bare Ge(100) slab with p(2×2) dimer buckling, C atom (bonded to 3 C) of intact adsorbed Pt(MeCp)Me3, surface concentration Γ = 0.78 nm⁻² by r2SCAN on r2SCAN+rVV10 geometries (remark: partly dissociated, with a bond stretched by over 18%; at best metastable, as a reacted form is lower; less sure, as electrons probably drifted into a level that the hole pulls down) → QTAIM charge of C in the presence of the core hole, including the hole's charge -1.21 e, ΔN<sub>Bader</sub> of the adsorbate (core-hole state minus ground state, overestimates charge transfer) 0.35
rutile SnO2 [P42/mnm], N on O's site, net spin 1 μB at charge +4 and 2 μB at charge +3, in a metastable form at charge +4 by DD-r2SCAN (remark: it has rearranged away from the named sites; the same atoms are lower as another defect; one charge is never the lowest (negative U); an unsure charge correction; one vibration describes it poorly; such values missed their lab check) → effective phonon energy ħΩ in charge state +4, along the +4/+3 configuration coordinate 69 meV, effective phonon energy ħΩ in charge state +3, along the +4/+3 configuration coordinate 32 meV
monocation [Ce(C<sub>2</sub>H<sub>6</sub>O<sub>7</sub>P<sub>2</sub>)(H<sub>2</sub>O)<sub>6</sub>]⁺ in water solution, capped square antiprismatic, doublet, ligand bound by 1 alcohol OH and 2 phosphoryl O, protonated at coordinated alcohol O and phosphoryl O ×2; ligand, in any protonation state: 1-hydroxyethane-1,1-diphosphonate by B3LYP-D4/C-PCM with no outer waters → shortest phosphoryl O–Ce bond 2.451 Å, longest Ce–O(phosphoryl) bond length 2.490 Å, d(Ce–OH, ligand alcohol) 2.711 Å, distance from Ce to the nearest coordinated water oxygen 2.598 Å, longest Ce–OH2 bond length 2.642 Å
CH<sub>3</sub>CH(CH<sub>2</sub>)CH<sub>3</sub> group transfer from adsorbed Al(CH<sub>3</sub>CH(CH<sub>2</sub>)CH<sub>3</sub>)(CH<sub>2</sub>CHCH<sub>2</sub>) to the Al-terminated Ni<sub>2</sub>Al<sub>3</sub>(10-11) surface leaving adsorbed Al(CH<sub>2</sub>CHCH<sub>2</sub>) by optB88-vdW//rev-vdW-DF2 (remark: this method puts whole depositions too far uphill) → ΔE of reaction with adsorbates at infinite separation -0.22 eV
InGaZnO<sub>4</sub> (amorphous), O atom (bonded to 1 In, 1 Ga and 1 Zn; 3.35 Å from the defect) at an O vacancy with one H 2.1 Å away (charge -1; as H on metal; the missing O was bonded to 1 Ga and 2 Zn; the metals nearest to the vacant site are Zn at 1.4 Å, Ga at 1.6 Å, Zn at 2.8 Å, Zn at 3.4 Å and Zn at 3.6 Å) by HSE06 on r2SCAN geometries (remark: such values missed their lab check; a learned potential made the glass; metals trap two of the electrons, and in HSE06 such forms are almost never as stable as charge +1) → ¹⁷O C_Q 4.86 MHz
gas-phase silylation reaction Ta(CH<sub>3</sub>O)<sub>5</sub> + SiH<sub>4</sub> → Ta(CH<sub>3</sub>O)<sub>4</sub>(SiH<sub>3</sub>) + CH<sub>3</sub>OH by ωB97M-V//ωB97X-D3(BJ) → ratio of the Eckart tunneling-corrected to the uncorrected rate constant for the highest TS at 100 °C 1.5, ratio of the Eckart tunneling-corrected to the uncorrected rate constant for the highest TS at 200 °C 1.3, ratio of the Eckart tunneling-corrected to the uncorrected rate constant for the highest TS at 300 °C 1.2, ratio of the Eckart tunneling-corrected to the uncorrected rate constant for the highest TS at 400 °C 1.1
first transition state in the aqueous cleavage of the Si-O bond of Si(OH)2-O in the ring Si(OH)2O(SiH2O)2 (a cluster model of strained SiO2) by H3PO4 with H3O⁺, 3 further explicit waters, etchant at 1 mol/L, its parts already together, associative path; at this point: Si-O forms by ωB97M-V/SMD//B3LYP-D4 → WBI(Si–O_leaving) 0.63, partial charge on the central Si from IAO population analysis 1.89 e, q<sub>IAO</sub>(leaving O) -1.03 e, Wiberg index of the developing Si···O bond 0.27
amorphous GaZnO_x (Ga/Zn = 1/2), O atom (bonded to 1 Ga and 2 Zn; 3.82 Å from the defect) at an O vacancy (charge +2; the missing O was bonded to 1 Ga and 3 Zn; nearest metals Zn at 2.3 Å, Zn at 2.4 Å, Zn at 2.7 Å, Ga at 3.0 Å and Ga at 3.5 Å) by DFT-r2SCAN (remark: such values missed their lab check; a learned potential made the glass) → ¹⁷O C_Q 5.47 MHz, η (EFG) 0.53
4H-carborundum, point defect Ru<sub>i</sub>, 4H polytype, charge -1, spin 1/2, about C1 symmetry, nucleus: Si with 4 C at 1.76 to 1.90 Å, 3.81 Å from the atom with the most spin by DD-PBE0 on HSE06 geometries → Voronoi atomic spin population ρ 0.009 electrons
product complex of the gas-phase protolysis Nb((CH3)3CN)(N(CH3)2)3 + CH3OH → Nb((CH3)3CN)(N(CH3)2)2(CH3O) + HN(CH3)2, multiplicity = 1 by ωB97X-D3(BJ) → relative entropy at 298 K and 1 bar (vs. separated reactants) -168.9 J/(mol K), q<sub>Hirshfeld</sub> (first reactant fragment) 0.16 e
reaction IrO(EtCp)* → IrO* + (EtCp)* on Ir(100) by optB88-vdW//rev-vdW-DF2 (remark: the same calculation in rev-vdW-DF2 missed its lab check; an adsorbate's ring lies on the surface, and has nearly left its metal) → E<sub>a</sub> from the adsorbed reactant 0.32 eV
amorphous In-Ga-Zn oxide (In:Ga:Zn = 3:2:1), O atom (bonded to 2 In and 2 Zn; 3.52 Å from the defect) at an O vacancy (charge 0; the missing O was bonded to 1 In, 2 Ga and 1 Zn; nearest metals Ga at 1.8 Å, In at 1.8 Å, Zn at 2.5 Å, Ga at 2.5 Å and Ga at 3.5 Å) by LAK on r2SCAN geometries (remark: such values missed their lab check; a learned potential made the glass) → ¹⁷O C_Q 2.78 MHz
aqueous conversion of [Zr(C4H3O6)(OH)2(H2O)2]⁻ (capped trigonal prismatic, singlet, ligand bound by 1 alcohol O, 1 alcohol OH and 1 carboxyl O, protonated at coordinated alcohol O) to [Zr(C4H3O6)(OH)2(H2O)]⁻ (octahedral, singlet, ligand bound by 1 alcohol O and 2 carboxyl O, protonated at alcohol O), balanced by liquid water; ligand, in any protonation state: L-tartrate by ωB97M-V/SMD//B3LYP-D4 with 12 explicit outer waters and a learned potential's vibrations (remark: not checked against measurements; unsure by about 10 kJ/mol) → standard Gibbs energy change at 25 °C 36.0 kJ/mol
Al_Si + H near the 4H-SiC/SiO<sub>2</sub> interface (polar faces), in the 4H-SiC, 3.2 Å away from interface 1 with SiO<sub>2</sub>, Si face (0001) by HISS (remark: one site in one model; not checked against measurements) → defect passivation energy (products minus reactants) for a molecular H<sub>2</sub> reservoir, with E<sub>F</sub> midway between the VBM and CBM of 4H-SiC 0.62 eV
HfB<sub>2</sub> (hafnium diboride) [P6/mmm], vacancy-mediated tantalum diffusion, substitutional on the Hf site, paired with V_Hf by RPBE on r2SCAN geometries (remark: not checked against measurements; activation energies built on it missed their lab check) → E<sub>m</sub> in the (001) plane 7.03 eV, upper-bound activation energy for migration in three dimensions 8.58 eV, highest transition-state energy among the impurity hops, referenced to the ground-state impurity–vacancy complex 7.03 eV
amorphous In-Ga-Zn oxide (In:Ga:Zn = 2:3:1), O atom (bonded to 1 In, 1 Ga and 1 Zn; 3.83 Å from the defect) at an O vacancy (charge 0; the missing O was bonded to 2 In and 1 Ga; nearest metals Ga at 1.5 Å, In at 1.7 Å, In at 2.5 Å, Ga at 2.8 Å and Zn at 3.1 Å) by HSE06 on r2SCAN geometries (remark: such values missed their lab check; a learned potential made the glass) → ¹⁷O C_Q -5.62 MHz
H-covered Si(001)-2×1, strained by −1.5% in its plane, neutral S atom on Si's site, lateral cell area of 2.29 nm² by rev-vdW-DF2//r2SCAN+rVV10 (remark: r2SCAN+rVV10 missed its lab check) → segregation energy from layer 9 to layer 3 (between dimer rows), negative if favorable 0.17 eV, segregation energy from the ninth to the fourth atomic layer (between the dimer rows), negative if favourable 0.05 eV, E(layer 4, under a dimer row) − E(layer 9) 0.06 eV, energy of the atom in the sixth layer relative to the ninth layer 0.00 eV, 9th-layer-to-top-layer segregation energy with that site's H lost as gas-phase ½ H<sub>2</sub>, negative meaning favourable -1.10 eV
O vacancy near the interface of Al-doped HfO<sub>2</sub>/SiO<sub>2</sub> on Si(001), 0.2 Å into the amorphous HfO2 from interface 3, the second interface of SiO2 with HfO2, total charge 0, reaction: the O vacancy + H2 → 2 H on its cations by HISS + transition-state theory with a kT/h prefactor (remark: one path at one site in one model; not checked against measurements) → log10 of the forward rate constant (s⁻¹) from the ZPE-corrected barrier at 125 °C 8.6, log10 of the forward rate constant (s⁻¹) from the ZPE-corrected barrier at 400 °C 10.6, log10 of the backward rate constant in s⁻¹, including ZPE correction, at 125 °C 7.6, log10 of the backward rate constant in s⁻¹, including ZPE correction, at 400 °C 10.0
SiH<sub>2</sub>Cl<sub>2</sub>* → SiH<sub>2</sub>Cl* + Cl* on Si-terminated NbSi<sub>2</sub>(10-12) with 9.1 Cl nm⁻² preadsorbed, lateral cell area: 1.53 nm² by r2SCAN+rVV10//rev-vdW-DF2 (remark: the same calculation in rev-vdW-DF2 missed its lab check on clean surfaces' barriers; the surface itself rearranges; the layer rearranges into a higher form than its reference, and a lower one may exist; an adsorbed state may be short-lived; the layer has a lower arrangement that the search missed; counts from the reactant's rearranged layer; the top may be too high, as its layer is in a higher form than the reactant's; the search may have missed a lower arrangement of the layer; may include a further rebuilding of the surface; only an estimate, as no saddle converged) → reverse activation energy relative to the separately adsorbed products 1.96 eV
bare Rh(111), surface Rh atom (bonded to 9 Rh, and to C and 2 Co of the adsorbate; 0.1 Å above the adsorbate-free surface's top heavy atom) beside intact adsorbed dicobalt hexacarbonyl tert-butylacetylene, coverage 1.01 per nm² by RPBE ΔSCF on r2SCAN+rVV10 geometries (remark: its lab check passed, but had no case like this; partly dissociated, with a bond stretched by over 18%; at best metastable, as a reacted form is lower) → BE(Rh 3d5/2) relative to the Fermi edge with single-line experimental calibration 307.28 eV, binding energy offset of the rhodium 3d5/2 photoemission peak from the substrate's own peak 0.06 eV
MgO (magnesium monoxide), point defect N<sub>O</sub>, net magnetization 2 μB (q = +1), 1 μB (q = 0) by DFT-HSE06 → charge-state transition level (+/0) referenced to the VBM 1.08 eV, charge-state transition level (+/0) under the CBM 5.46 eV
parallel bilayer of GaSe-type InS on SnSe2 sliding from AbC AbbA to AbC BccB stacking, stacking written from the bottom layer up, anion sites capitalized, lattice mismatch fully accommodated by strain by DFT (LDA) (remark: not checked against measurements) → peak interlayer shear stress (out of AbC AbbA stacking) 431 MPa
hydroxylated anatase TiO<sub>2</sub>(001) at a terminal OH coverage of 4.7 nm⁻², Si atom (bonded to 3 O and C, and to O of the surface) of intact adsorbed Si(nPr)(OMe)3, surface concentration Γ = 0.78 nm⁻² by HSE06 ΔSCF on r2SCAN+rVV10 geometries (remark: its lab check passed, but had no case like this; the real surface's full reconstruction is left out) → Si 2p3/2 core ionization energy (relative to the vacuum level of the surface with no adsorbate, calibrated using one experimental peak) 107.50 eV
wurtzite AlN with Ga on 8.33% of the cation sites and Y on 8.33% of the cation sites, stress-free, one quasi-random Al40Ga4Y4N48 cell, uniform polarization reversal through the layered hexagonal structure by HSE06 on r2SCAN+rVV10 geometries → computed energy gap (at the transition state) 3.93 eV
complex of hydrogen with silicon-site nitrogen close to where Si<sub>4</sub>O<sub>5</sub>N<sub>2</sub> meets (001)-oriented Si, in the silicon, 7.3 Å away from interface 1 by DFT-r2SCAN (remark: one site in one model; one charge is only metastable; the passivant doesn't stay bonded at the defect; the same calculation in HSE06 missed its lab check) → (+1/0) charge transition level above the Si VBM -0.47 eV
ordered Hf<sub>0.5</sub>Zr<sub>0.5</sub>O<sub>2</sub> [Pc], (Ta<sub>Hf</sub>–Va<sub>O</sub>) defect complex, polar orthorhombic phase, Hf and Zr in alternate (001) planes, charge -2, spin 1/2, on the O site with 1 Hf and 2 Zr at a mean 2.11 Å, about C1 symmetry, nucleus: Ta with 5 O at 2.04 to 2.38 Å and 1 Zr at 2.83 Å, part of the defect and with the most spin by PBEsol on HSE06 geometries (remark: transition-metal guests' couplings missed their lab check; the orbital term is left out, and may be large; the isotropic part lacks core polarization) → ¹⁸¹Ta anisotropic hyperfine parameter b (A∥ = a + 2b) 38.8 MHz
F-covered Nb(110) at a coverage of 3.3 F atoms/nm², starting from the clean surface, A = 0.92 nm² per surface cell by r2SCAN+rVV10 → initial mean Bader charge of surface Nb later bonded to 1 added F -0.10 e, mean atoms-in-molecules (AIM) Bader charge after the modification for surface Nb having 1 added F in its coordination shell 0.15 e, pre-modification average Nb–Nb back-bond distance (bonds that remain unbroken) at surface Nb sites that bind 1 added F 2.827 Å, mean bond distance from surface Nb carrying 1 added F to its back-bonded Nb neighbors, intact bonds, after modification 2.844 Å
CH<sub>2</sub>N* on ScSi(010) (Sc/Si termination, cell with c < a < b) by rev-vdW-DF2 (remark: this method missed its lab check) → reaction energy to form it from the gases CH<sub>4</sub>, NH<sub>3</sub> and H<sub>2</sub> 0.86 eV
antipolar orthorhombic (Pbca) Hf0.75Zr0.25O2 with Gd on 12.5% of the cation sites and compensating vacancies on 3.12% of the O sites, stress-free, one quasi-random Hf21Zr7Gd4O62 cell by DFT-r2SCAN (remark: not checked against measurements) → energy relative to the polar o-phase (Pca2_1) -0.4 meV per formula unit
reaction NiCl<sub>2</sub>* + H* → NiCl* + HCl* on Si-terminated NiSi<sub>2</sub>(111) precovered with 7.8 H per nm², lateral cell area: 1.15 nm² by RPBE//rev-vdW-DF2 (remark: an adsorbed state may be short-lived; the layer rearranges into a higher form than its reference, and a lower one may exist) → reverse activation energy relative to the separately adsorbed products 0.98 eV
(La, Na) co-doped BaTiO<sub>3</sub> perovskite (1 La and 1 Na on Ba sites per 8 f.u.), T = 0 K, single domain, strain fixed at the zero-stress geometry, most favorable configuration found, SG Cm, pseudocubic a ≤ b ≤ c by r2SCAN+rVV10 with PBEsol's Born charges and ε∞ (remark: this method missed its lab check; seems to include a switch that may be irreversible; the cell is polar, so this may be a frozen ferroelectric's response; its force constants are noisier than usual) → change in a-axis polarization from 0 to 1 MV/cm for the field polarity with the larger response 37.36 μC cm⁻², W<sub>st</sub> (1 MV/cm, E ∥ a, softer sense) 4.71 J/cm³
dissociation of adsorbed Pt(CH<sub>3</sub>) into adsorbed Pt(CH<sub>2</sub>) and H on Pt(111) by rev-vdW-DF2 (remark: this method puts whole depositions too far uphill) → ΔE of reaction with adsorbates at infinite separation 0.04 eV